Formula; Symmetry; Case; Functional; Remark; Result
cubic diamond (C); -; substitutional Y dopant (Y_C), spin magnetic moments of 1 and 0 μB in charge states +2 and +1, respectively; HISS; "may be a broken-symmetry spin state; the spin is unsure; such values missed their lab check"; "E(q = +2, Req of q = +1) − E(q = +2, Req of q = +2) 0.38 eV; electron–phonon coupling strength (Huang–Rhys factor) in charge state +2, from the geometry of charge state +1 15; effective phonon energy at charge +2, +2/+1 configuration coordinate 25 meV; E(q = +1, Req of q = +2) − E(q = +1, Req of q = +1) 0.32 eV; electron–phonon coupling strength (Huang–Rhys factor) in charge state +1, from the geometry of charge state +2 13; effective phonon energy at charge +1, +2/+1 configuration coordinate 25 meV"
non-crystalline In-Ga oxide of metal composition In:Ga = 1:1; -; "O atom (bonded to 1 In and 2 Ga; 2.89 Å from the defect) at an O vacancy holding one H (charge -1; as H on metal; the missing O was bonded to 3 In and 1 Ga; nearest metals Ga at 1.5 Å, In at 2.4 Å, In at 2.4 Å, In at 2.5 Å and Ga at 3.6 Å)"; r2SCAN; "not checked against measurements; a learned potential made the glass; it may ionize in a larger cell; metals trap two of the electrons, and in HSE06 such forms are almost never as stable as charge +1; without the cell's charged background, about 0.2 eV higher per unit of positive charge; with the core hole its sign may differ"; "initial-state oxygen 1s core-electron binding energy minus its mean value in the film without defects 0.55 eV; O 1s binding energy shift in the initial-state approximation, relative to the same atom without the defect -0.10 eV"
zinc-blende GaAs; F-43m; Os on Ga's site, charge 0, spin 1/2, about C3v symmetry, nucleus: As with 4 Ga at 2.45 to 2.46 Å, 6.24 Å from the atom with the most spin, mean of 3 alike; r2SCAN on HSE06 geometries; sensitive to the k-mesh; "arsenic-75 quadrupolar coupling constant CQ 6.57 MHz; atomic spin population (Voronoi partitioning) 0.021 electrons"
gas-phase ligand exchange WH2Cp2 + SiH3N(CH3)2 → WH(N(CH3)2)Cp2 + SiH4; -; -; transition-state theory with Eckart tunneling on r2SCAN-D4//ωB97X-D3(BJ); "not checked against measurements; part of the path wasn't followed, so the barrier may be higher"; "base-10 logarithm of the limiting high-pressure rate constant k∞ in cm³ molecule⁻¹ s⁻¹ at 100 °C -47.4; base-10 logarithm of the limiting high-pressure rate constant k∞ in cm³ molecule⁻¹ s⁻¹ at 200 °C -40.8; base-10 logarithm of the limiting high-pressure rate constant k∞ in cm³ molecule⁻¹ s⁻¹ at 300 °C -36.5; base-10 logarithm of the limiting high-pressure rate constant k∞ in cm³ molecule⁻¹ s⁻¹ at 400 °C -33.4"
baddeleyite (ZrO2); -; Cl-Mg pair (Cl_O–Mg_Zr), ground-state configuration in each charge state; HSE06; "it may have changed its form; not checked against measurements"; strain-induced shift in formation energy under -2% in-plane biaxial strain on (001), q = -1, EF = E_VBM 245 meV
c-BN; -; Mg-H pair (Mg_B–H_i), charge -1, spin 1/2, about C3v symmetry, nucleus: N with 3 B at 1.50 to 1.51 Å and 1 Mg at 1.85 Å, 2.0 Å from the atom with the most spin, mean of 3 alike; r2SCAN on HSE06 geometries; "this charge is never the stable one; in a test radical the isotropic part was over 25% off the all-electron value"; "isotropic part of the nitrogen-14 hyperfine tensor 15.8 MHz; axial part b of the ¹⁴N hyperfine interaction (A∥ = a_iso + 2b) 3.11 MHz"
the product complex of the gas-phase ligand exchange Sc(N(CH3)2)3 + SiH2Cl2 → Sc(N(CH3)2)2Cl + SiH2ClN(CH3)2; -; singlet; r2SCAN-D4//ωB97X-D3(BJ); not checked against measurements; enthalpy relative to the separated reactants at 298 K -220.1 kJ mol⁻¹
cubic Al3InP4; #215; Mo at an interstitial site (Mo_i), ordered phase of the alloy; r2SCAN with HSE06 band edges; "a lower state may be missing; less sure for a partly filled d or f shell; the host's gap may be too narrow"; "trap level Et − Ev (2+/+) 0.67 eV; trap depth Ec − Et (2+/+) 1.73 eV; trap level Et − Ev (+/0) 1.26 eV; trap depth Ec − Et (+/0) 1.14 eV"
alpha-quartz SiO2; P3221; Tc on Si's site, charge -1, spin 2, about C2 symmetry, nucleus: Si with 4 O at 1.57 to 1.63 Å, 3.29 Å from the atom with the most spin, mean of 2 alike; r2SCAN on HSE06 geometries; the isotropic part lacks core polarization; "isotropic hyperfine interaction with the ²⁹Si nucleus -9.66 MHz; ²⁹Si anisotropic hyperfine parameter b (with A∥ = a + 2b) -0.75 MHz"
reaction Al(Me-amd)I2* → Al(Me-amd)I* + I* on Al/Cu-terminated η2-CuAl(001) (axes b < c < a); -; Me-amd: N,N'-dimethylacetamidinate; rev-vdW-DF2; this method puts whole depositions too far uphill; reaction energy E_rxn, non-interacting separate adsorbates -0.21 eV
monoclinic Ga2O3; #12; decohesion at a (100) layer of interstitial hydrogen atoms, β-gallia type, setting with b < c < a and β = 104°, 2 H per 1×1 surface cell (11.29 per nm²), no net charge, cut where adjacent planes are 1.83 Å apart, O outermost on both sides; PBEsol on rescaled r2SCAN geometries; "not checked against measurements; the guests' form in the crystal is probably only metastable"; "change in unrelaxed cleavage energy per H atom with respect to the pristine crystal -0.32 eV; peak cohesive stress in unrelaxed cleavage, approximated by the stress at r2SCAN's peak-stress opening 9.63 GPa; relative shift of the maximum traction from the pure-crystal value, estimated at the opening of maximum traction in r2SCAN -37.6 %"
OH-terminated amorphous HfO2 (6.7 OH nm⁻²); -; "surface O atom (bonded to H and Hf, and to Hf of the adsorbate; donating an H bond to O; 1.4 Å below the adsorbate-free surface's top heavy atom) beside the adsorbed product of the step O-H* + O-HfCl3* → (O)2HfCl2* + HCl (earlier: HfCl4 binds at O-H and loses Cl as HCl), surface concentration Γ = 0.84 nm⁻²"; PBEsol ΔSCF on r2SCAN+rVV10 geometries; "its lab check passed, but had no case like this; one small patch, and a learned potential made the glass; the product may have lower forms"; "EB(O 1s) (adsorbate-free surface E_vac = 0, calibrated to one experimental line) 536.19 eV; EB(O 1s) − EB(substrate O 1s) 1.68 eV"